CHCHC(O)CCHC* + O* → CCHC(O)CCHC* + OH* on Mo(110) | r2SCAN+rVV10//rev-vdW-DF2 (remark: the same calculation in rev-vdW-DF2 missed its lab check) | ΔE‡ from the separately adsorbed reactants: 1.61 eV
one potassium atom on an unsupported 1H-MoSe2 monolayer with two neighbouring columns of selenium removed | RPBE on r2SCAN+rVV10 geometries (remark: not checked against measurements) | energy barrier for passing through the monolayer from the landing site: 2.19 eV
gaseous c-C3F6, name: hexafluorocyclopropane | PBE0-D3(BJ)//ωB97X-D3(BJ) (remark: this method's mean absolute error is over its lab check's limit) | adiabatic EA: 0.33 eV
a-Si3N4 (4.3 NH2/nm², 4.3 NH/nm²) vs. a-SiO2 (4.1 OH/nm²), initial uptake of dicarbonyl(methylcyclopentadienyl)(nitrosyl)molybdenum with no inhibitor, gas-phase precursor at a pressure of 10 Pa | transition-state theory on optB88-vdW//r2SCAN+rVV10 (no better than guessing on published processes) (remark: r2SCAN+rVV10 missed its lab check on sticking probabilities; first steps on ideal surfaces, not a film's selectivity; one patch of a glass that a learned potential made; the slab has a lower form; this approach missed its lab check on selectivity) | decadic logarithm of the uptake rate ratio r(Si3N4)/r(SiO2) at 250 °C: 1.0 | decadic logarithm of the uptake rate ratio r(Si3N4)/r(SiO2) at 350 °C: 0.7
L11 PtCu | GGA-PBEsol (remark: not checked against measurements) | specific Sharvin conductance, (0001) plane: 0.527 ×10¹⁵ S/m² | specific Sharvin conductance, (10-10) plane: 1.01 ×10¹⁵ S/m² | specific Sharvin conductance, (11-20) plane: 1.04 ×10¹⁵ S/m² | specific Sharvin conductance, (10-11) plane: 1.01 ×10¹⁵ S/m² | orientation-averaged ballistic conductance per unit area: 0.918 ×10¹⁵ S/m²
second transition state in the aqueous cleavage of the Si-O bond of Si(CH3)(OH)2-OSiH3 (a cluster model of a low-k organosilicate) by H3PO4 with H3O⁺, 3 further explicit waters, etchant at 1 mol/L, its parts already together, associative path; at this point: Si-O breaks and H transfer | ωB97M-V/SMD//B3LYP-D4 | Si–O(leaving group) Wiberg bond index: 0.41 | q_IAO(central Si): 1.77 e | IAO charge on the leaving O: -0.91 e
Pca2₁ Hf0.5Zr0.5O2 with 3.12% Ti on the cation sites, zero stress, single Zr16Hf15TiO64 SQS cell, homogeneous polarization switching with polar and spacer layers interchanged | r2SCAN+rVV10 | mean anion shift relative to the cation sublattice: 0.571 Å | mean effective charge of an anion over its switching displacement: -1.96 e
gas-phase reaction SbH2(NCO) → SbH + HNCO | ωB97M(2)//PBE0-D3(BJ) (remark: not checked against measurements; the products need a change of spin) | ΔH‡ (298 K), one step: 204.6 kJ/mol
wurtzite GaN, defect pair of a Mn atom occupying a Ga lattice site and a Ga-site vacancy, spin magnetic moments of 2 and 3 μB in charge states -1 and -2, respectively | DD-r2SCAN (remark: the spin is unsure; may be a broken-symmetry spin state; such values missed their lab check) | vertical photoluminescence energy for electron capture at charge -1: 0.91 eV | vertical optical transition energy for electron ionization at q = -2: 2.17 eV | photon energy of vertical emission on hole capture at charge -2, if radiative: 1.52 eV | vertical absorption energy for exciting a valence band electron to the defect at charge -1: 2.78 eV
cubic W in Im-3m, substitutional Rh | GGA-PBEsol (remark: a doubtful electronic state; this method missed its lab check) | triply degenerate eigenvalue of the elastic dipole tensor (> 0 for dilatation of the crystal): -3.2 eV
pristine (0001) face of beta-Si3N4, band of the rock of CH3 bonded to C (mixed with the rock of CH3 bonded to N; rock of CH2 bonded to C and N; the highest in wavenumber of 4 such; 2 modes per cell) at the reacting site after the step Hf(NEtMe)4 → Hf(NEtMe)3* + NEtMe*, cell area 1.5 nm² | GGA-PBEsol (remark: not checked against measurements; the product may have lower forms; rough, from few k-points) | in-plane IR intensity per cell (x + y): 130 km/mol
gas-phase reaction Bi(CF3)Cl2 → BiCl2 + CF3 | PBE0-D3(BJ) (remark: not checked against measurements) | bond strength as the dissociation enthalpy at T = 298 K: 174.4 kJ/mol | reaction entropy at 298 K and 1 bar: 172 J/(mol K)
polar orthorhombic HfO2 (space group 29) with cation-site Ni at 6.25% and compensating O vacancies on 3.12% of the O sublattice, at zero stress, single quasirandom Hf30Ni2O62 supercell without domain walls, tensor axes: 1 long axis, 3 along P (P = 0 in fluorite) | HSE06 (remark: not checked against measurements) | stiffness matrix element C44: 84 GPa | stiffness matrix element C55: 78 GPa | stiffness matrix element C66: 108 GPa
the aqueous cleavage of the Si-N bond of Si(NH2)2(OH)-N(SiH3)2 (a cluster model of silicon nitride) by water, 3 further explicit waters, in pure water, associative path | ωB97M-V/C-PCM//B3LYP-D4 (remark: this method missed its lab check; the change with temperature is unreliable; probably overstates the barrier, as another protonated group would leave first; ωB97M-V's Si-N barriers are far below those from measured etch rates) | log10 of the Eyring rate constant per bond (s⁻¹) in pure water at 80 °C: 1.6 | log10 of the Eyring rate constant per bond (s⁻¹) in pure water at 160 °C: 2.0
gaseous InMe2(NHMe), name: dimethyl(methylamido)indium | CCSD(T)//ωB97X-D3(BJ) (remark: not checked against measurements) | vertical ionization potential: 8.07 eV | adiabatic ionization energy (AIE): 7.47 eV | adiabatic EA: 0.24 eV | vertical detachment energy of the anion: 0.96 eV
InAs (F-43m) at a substitutional Be doping level of 6.6×10²⁰ cm⁻³ (In-site dopant fraction x = 3.7%), periodic doping, neutral charge state, lattice vectors held at pristine r2SCAN+rVV10 values, SOC off | LAK on r2SCAN geometries (remark: not checked against measurements) | penetration of the Fermi level into the valence band: 0.186 eV | EC − EF: 0.797 eV
gaseous MnF3, name: manganese trifluoride | ωB97M-V//ωB97X-D3(BJ) | Mn-centred 3d character of the orbital holding the additional electron in the structurally relaxed anion: 59 % | F-centred 2p character of the orbital holding the additional electron in the structurally relaxed anion: 39 % | r_rms of the extra electron's orbital in the relaxed anion: 1.4 Å
InGaZnO4 in the R3m structure with 11.1% Nb occupancy of the In positions (dopant density 1.4×10²¹ cm⁻³), crystal with separate Ga and Zn layers, neutral dopants in a periodic supercell, undoped r2SCAN lattice parameters, Cs site symmetry, without SOC | HSE06 on r2SCAN geometries (remark: this method missed its lab check; another form is close in energy, and other methods may prefer it) | theoretical band gap change of the undoped host at the same electron concentration in a jellium background: -0.130 eV | optical bandgap increase of the undoped host with as many excess electrons in a homogeneous neutralizing background: 1.257 eV | optical effective mass m*_opt of the dopant-free host with as many extra electrons and a uniform neutralizing background: 0.443 m_0 | unscreened plasma energy ħω_p of the undoped host at the same electron density in jellium: 2.06 eV
decomposition of adsorbed Si(CH3)(OH) to adsorbed CH3 and adsorbed SiOH on the Ru(0001) surface | optB88-vdW//rev-vdW-DF2 (remark: the same calculation in rev-vdW-DF2 missed its lab check) | activation energy from the adsorbed reactant: 0.46 eV
an isolated pair of neutral Mg and Y atoms, lowest electronic state found, relative to the separate atoms | scalar-relativistic MP2 (remark: not checked against measurements) | pair interaction energy at an interatomic distance of 1.2 Å: 48.85 eV | pair interaction energy at an interatomic distance of 1.3 Å: 34.25 eV | pair interaction energy at an interatomic distance of 1.4 Å: 24.31 eV | pair interaction energy at an interatomic distance of 1.6 Å: 12.59 eV | pair interaction energy at an interatomic distance of 2.4 Å: 1.641 eV | pair interaction energy at an interatomic distance of 2.8 Å: 0.317 eV
initially bare AlN(10-10), after adsorbing 2.2 H per nm², 0.93 nm² cell | r2SCAN+rVV10 | valence band maximum of the slab's upper half relative to vacuum: -5.93 eV | LUMO energy of the top half of the slab with respect to the vacuum level: -2.57 eV
amorphous In-Ga-Zn oxide (In:Ga:Zn = 4:2:3), O atom (neighbours Zn at 2.06 Å (which has 4 O), In at 2.14 Å (6 O), In at 2.15 Å (6 O), In at 2.20 Å (5 O)), defect-free, quenched sample 1 | LAK ΔSCF on r2SCAN geometries (remark: not checked against measurements; a learned potential made the glass) | XPS chemical shift ΔEb of the O 1s level relative to its mean in the defect-free film: 0.08 eV
NH2⁻ + AlF2 fragmentation channel in DEA to gaseous AlF2(NH2) | PBE0-D3(BJ)//ωB97X-D3(BJ) (remark: not checked against measurements) | 0 K thermochemical threshold energy: 3.86 eV
zincblende SiC, C self-interstitial, 3C polytype, charge +1, spin 1/2, about D2 symmetry, nucleus: Si with 4 C at 1.87 to 1.89 Å, 7.35 Å from the atom with the most spin, mean of 4 alike | PBEsol on HSE06 geometries | integrated spin magnetization in the atom's Voronoi volume: 0.003 electrons
alpha-quartz SiO2 in P3221, C on Si's site next to Ge on Si's site, charge 0, atom: Ge with 4 O at 1.74 to 1.77 Å, part of the defect | r²SCAN | ground-state Bader charge of Ge: 2.57 e
free-standing (011) slab of monoclinic (P21/c) ZrO2 with 8 cation layers, adsorbate density 2 H2O/38 Å² on each face | one-shot HSE06 on r2SCAN+rVV10 orbitals and geometries (remark: not checked against measurements; sensitive to the arrangement of H; the k-mesh can miss a band edge) | depth of the bulk conduction band minimum below the mean vacuum level of the two faces: 2.15 eV
non-crystalline Al2O3 carrying 7.2 OH per nm² of surface, F atom (in a molecule with no bond to the surface; bonded to C; one of 3 alike) of intact adsorbed CF3COOH, 0.90 nm⁻² coverage | HSE06 ΔSCF on r2SCAN+rVV10 geometries (remark: its lab check passed, but had no case like this; one small patch, and a learned potential made the glass; the surface is metastable, as it has a lower form; at best metastable, as a reacted form is lower) | F 1s XPS binding energy referred to the vacuum level of the surface before adsorption and calibrated to a single measured peak: 693.63 eV
gas-phase reaction YCl2(NiPr2) → YCl2 + NiPr2 | PBE0-D3(BJ) | d_reactant(Y-N), leaving ligand: 2.109 Å | total Mayer-Wiberg bond order to the leaving ligand: 0.89 | reciprocal of the compliance constant of the bond that breaks: 249 N/m | q_Bader(leaving ligand) in the reactant: -0.59 e | De (frozen fragment geometries): 395 kJ/mol
bare RuAl (110) substrate, surface Ru atom (bonded to 6 Al and 4 Ru, and to Si of the adsorbate; 0.1 Å above the adsorbate-free surface's top heavy atom; one of 2 alike) beside intact adsorbed SiCl2, 1.00 nm⁻² coverage | r2SCAN+rVV10 (remark: at best metastable, as a reacted form is lower) | smallest bond length d(Ru–Al): 2.58 Å | longest Ru-Al bond distance: 2.65 Å | smallest bonded Ru–Ru distance: 2.85 Å | maximum bond distance r_max(Ru–Ru): 3.10 Å | length of the Ru-Si bond to the adsorbed species: 2.35 Å
In-doped layered hexagonal GaN (33.3% of cation sites, layers held flat), epitaxial constraint: wurtzite-phase (0001), biaxial strain -2%, single quasirandom configuration, Ga32In16N48 | LDA (remark: not checked against measurements) | a lattice parameter: 3.203 Å | cell parameter c: 5.749 Å
an interstitial O2 molecule in amorphous InGaZnO4 (cooled at 3 K/ps), at a site beside a void where it rests at charge 0 as a triplet O2 molecule, with O bonded to no metal, and O bonded to no metal, Fermi level at the conduction band minimum, against O2 gas | HSE06 (relaxed in HSE06) (remark: a learned potential made the glass; not checked against measurements, and a related check on crystals missed; without dispersion; one site in one model) | charged-state formation energy (q = 0): 1.22 eV | charged-state formation energy (q = -1): 0.75 eV | charged-state formation energy (q = -2): -0.03 eV
breaking of the In-O bond in a cluster model of In2O3, InF2(H2O)-OIn(OH)2(H2O), on reaction with HF2⁻ in the aqueous phase, plus 3 explicit H2O, etchant conc. 1 M, route beginning with attachment of the incoming group to the metal | PBE0-D3(BJ)/SMD//B3LYP-D4 (remark: this method missed its lab check; the metal has fewer neighbors than in many solids, so may react far more easily than its film; the metal may hold too few waters; ωB97M-V's barriers on metals are below measured ones; forms with a further bridge, which can be much lower, were left out) | Δ‡G at 25 °C (greatest increase from the reactants or any preceding local minimum): 44.9 kJ/mol | log₁₀(k_TST/s⁻¹) per bond (25 °C, [etchant] = 1 M): 4.9